Computed values

hexagonal C3 Co1 N3 Sr3 (P6₃/m) by HSE06 hybrid DFT → computed band gap 1.7 eV
Ti4C3 (R-3m) by r2SCAN meta-GGA → ρλ figure of merit along the worst transport axis 28.8 ×10⁻¹⁶ Ω m²
tetragonal Ni-Ir compound Ni₅Ir₃ (P4/mmm) by r2SCAN meta-GGA → formation energy from the elements 0.1 eV atom⁻¹
monoclinic calcium lanthanum vanadium oxide (CaLa₂VO₆) (P2₁/c) by r2SCAN+U → magnetic moment at the V site 0.79 μB